DFT results

Compound; Theory; Shortest adsorbate-to-substrate O–Ru bond distance [Å]; Shortest adsorbate-to-substrate C–Ru bond distance [Å]; Oxygen–carbon bond length in the adsorbate [Å]; Longest C–C bond in the adsorbed species [Å]
cyclo-CCH(O)CHCHCH adsorbed on Ru(10-15); rev-vdW-DF2; 2.07; 2.04; 1.42; 1.54